Simulation summary

sphalerite-type AlN with Ca and Ta occupying 33.3% and 16.7% of the cation sublattice, respectively (stress-free, Al24Ca16Ta8N48 SQS supercell, one configuration) was studied in r2SCAN meta-GGA (remark: not checked against measurements), where its a-axis lattice parameter equals 4.732 Å.

Within r2SCAN+rVV10, polar orthorhombic (Pca21) ZrO2 with Y on 6.25% of the cation sites and compensating vacancies on 1.56% of the O sites ((111) film at -3% biaxial strain, one quasi-random Zr30Y2O63 cell) is found to have a Z*(Y), mean of 4.00 e, a Z*(Zr), mean of 5.34 e and a Z*(O), mean of -2.67 e.

Within rev-vdW-DF2//r2SCAN+rVV10, Ti(OMe)4 adsorbed on α-cristobalite SiO2(101) with 2.4 OSiMe3 and 2.4 OH per nm² (non-dissociative adsorption, θ = 0.61 nm⁻²) (remark: not checked against measurements; one of several forms of this termination; counts from the monomer, though the vapour can be largely dimers) is found to have an adsorption energy E_ads (negative = exothermic) of -0.79 eV.

The reaction Si (adatom) + Ga (top layer) → Si (top layer) + Ga (adatom) (an adatom's exchange into the top layer) on adsorbate-free GaN(10-10) (A = 1.32 nm² per surface cell) was studied in r2SCAN+rVV10, where its change in activation barrier due to zero-point energy equals 0.00 eV and its ZPE contribution to the reaction energy ΔE equals 0.03 eV.

Within rev-vdW-DF2, decomposition of adsorbed SiCl3CH3 to adsorbed CH3 and adsorbed SiCl3 on the Ni(111) surface (remark: this method missed its lab check; the path may rise further; only an estimate, as no saddle converged; further bonds break past the saddle) is found to have an energy barrier for the surface reaction from the adsorbed initial state of 0.31 eV and a TS energy vs. gas-phase reactant of -0.17 eV.

the gas-phase reaction SiCl3OCH(CH2N(CH3)2)(CH3) → CH3N(CH3)CH2CHCH2 + SiCl3OH was studied in rev-vdW-DF2//PBE0-D3(BJ) (remark: not checked against measurements), where its heat of reaction, ΔH, at 298 K equals 73.6 kJ/mol.

Within r2SCAN + one-dimensional multiphonon theory with HSE06 coupling, a Rh-on-Zr substitution in monoclinic zirconium oxide (spin state with total moment 2 μB for defect charge +1 and 1 μB for defect charge 0) (remark: the host also self-traps holes; from an extrapolated curve; such values missed their lab check badly, and real capture can be far faster) is found to have a hole capture cross section by direct multiphonon emission at room temperature for the defect in charge state 0 of 2.2e-15 cm².

An O atom (bonded to 1 In, 1 Ga and 1 Zn; 3.31 Å from the defect) at an O vacancy (charge 0; the missing O was bonded to 1 Ga and 3 Zn; nearest metals Ga at 1.6 Å, Zn at 1.6 Å, Zn at 1.9 Å, Zn at 2.5 Å and Zn at 3.3 Å) in amorphous In-Ga-Zn oxide (In:Ga:Zn = 1:3:6) was studied in r2SCAN meta-GGA (remark: such values missed their lab check; a learned potential made the glass), where its ¹⁷O C_Q equals 5.32 MHz and its quadrupolar asymmetry parameter ηQ equals 0.30.

Within r2SCAN meta-GGA, an O atom (bonded to 3 Ga; 3.43 Å from the defect) at interstitial H (charge -1; as a hydroxyl; nearest metals Ga at 2.4 Å, Ga at 2.4 Å, Ga at 2.5 Å, Ga at 2.8 Å and Ga at 3.2 Å) in Ga2O3 with an amorphous structure (remark: such values missed their lab check; a learned potential made the glass; metals trap two of the electrons, and in HSE06 such forms are almost never as stable as charge +1; includes a lasting rearrangement of the glass) is found to have a ¹⁷O C_Q of 3.98 MHz and a quadrupolar asymmetry parameter ηQ of 0.67.

Within B3LYP-D4/C-PCM with 12 explicit outer waters, aqueous-phase [Pd(C2H3N3)(OH)(H2O)2]+ (square planar, singlet, ligand bound by 1 ring N, protonated at ring N; ligand, in any protonation state: 1,2,4-triazole) is found to have an average distance from palladium to the nitrogen donor in the ligand's ring of 1.992 Å, a mean Pd–OH bond distance of 1.991 Å, a mean bond length ⟨Pd–Ow⟩ of 2.077 Å, a number of solute–H···OH₂ hydrogen bonds to the outer waters of 4 and a number of hydrogen bonds accepted from outer-sphere water molecules of 3.

the reaction Ti(CH3CH(CH3)O)3(NH)* → Ti(CH3CH(CH3)O)3N* + H* on N/Ti-terminated TiN(100) was studied in optB88-vdW//rev-vdW-DF2 (remark: the same calculation in rev-vdW-DF2 missed its lab check), where its energy barrier for the surface reaction from the adsorbed initial state equals 1.55 eV.

SiHI on (110)-oriented tetragonal MoSi2 with a mixed Mo/Si terminating layer was studied in r2SCAN+rVV10//rev-vdW-DF2 (remark: the same calculation in rev-vdW-DF2 missed its lab check; some starts fell apart, so it may be short-lived), where its formation energy E_f with respect to gaseous SiH4, HI and H2 equals -1.97 eV.

Al on Zn's site next to a vacancy of O in InGaZnO4 (P2/m) (with its cations ordered, on the O site with 2 Ga + 2 Zn neighbours at a mean 2.03 Å, net spin 1 μB at charge +2 and 0 μB at charge +1, in a metastable form at charge +2) was studied in r2SCAN meta-GGA (remark: one charge is never the lowest (negative U); the pair isn't bound at some charges; from an extrapolated curve; such barriers missed their lab check, and real ones can be far lower), where its classical electron trapping barrier from configuration-coordinate potential energy curves, defect charge +2 before capture equals 0.00 eV.

The Re solute–vacancy exchange jump into a neighboring Cu site of copper (Cu) (Fm-3m) (jump distance 2.53 Å, fractional displacement (0, 0.5, 0.5)) was studied in RPBE + a wind-force scattering model (remark: the same calculation in r2SCAN missed its lab check; not relaxed in its magnetic state), where its electron-wind coefficient K = Z*_wind ρ for current along the jump (negative for a push along the electron flow) equals -983 μΩ cm.

a single Pd adatom at a close-packed step of W(110) was studied in transition-state theory on r2SCAN+rVV10 (remark: this method missed its lab check on barriers; the slab's magnetism may be an artefact), where its per-path rate constant for interlayer hopping down the step at 25 °C equals 0.11 s⁻¹, its per-path rate constant for interlayer hopping down the step at 100 °C equals 45 s⁻¹, its per-path rate constant for interlayer hopping down the step at 250 °C equals 44000 s⁻¹ and its per-path rate constant for interlayer hopping down the step at 400 °C equals 2e+06 s⁻¹.

N trapped at a vacancy of Al in RhAl (Pm-3m) (N next to 4 Al and 1 Rh, one Rh atom moved from its own site to a site of Al, including the vacancy's formation, N taken from N2 gas, removed Al referred to the pure element) was studied in r2SCAN+rVV10 on rescaled r2SCAN geometries (remark: not checked against measurements), where its solution energy without ZPE correction equals 4.81 eV and its energy of solution corrected for zero-point vibrations using r2SCAN frequencies equals 4.83 eV.